Simulation summary

two-dimensional HfOI<sub>2</sub> monolayer with the NbOI<sub>2</sub>-type lattice, polar initial guess, then relaxed
functional: DFT (PBEsol)
remark: not checked against measurements; it has no polar well
metal-oxygen chain-axis lattice constant: 3.957 Å
halogen-bridged lattice constant: 8.102 Å
separation of the two outermost atomic planes: 4.14 Å
metal dimerization d<sub>long</sub> − d<sub>short</sub> across the halogen bridges: 0.000 Å

an NbOI2-type monolayer of NbOBr2, at +2% strain along the metal-oxygen chain axis with the other axis held, relaxed from a polar start
functional: r2SCAN+rVV10
remark: not checked against measurements
metal-oxygen chain-axis lattice constant: 3.947 Å
halogen-bridged lattice constant: 6.999 Å
separation of the two outermost atomic planes: 4.19 Å
metal dimerization d<sub>long</sub> − d<sub>short</sub> across the halogen bridges: 0.994 Å
in-plane dipole moment per unit area (2D polarization): 188 pC/m
effective charge per metal atom averaged over the polar displacement: 9.1 e

an NbOI2-type monolayer of NbOCl2, at +4% strain along the halogen-bridged axis with the other axis held, relaxed from a polar start
functional: r2SCAN+rVV10
remark: not checked against measurements
metal-oxygen chain-axis lattice constant: 3.866 Å
halogen-bridged lattice constant: 6.947 Å
separation of the two outermost atomic planes: 3.86 Å
metal dimerization d<sub>long</sub> − d<sub>short</sub> across the halogen bridges: 0.928 Å
in-plane dipole moment per unit area (2D polarization): 134 pC/m
effective charge per metal atom averaged over the polar displacement: 9.8 e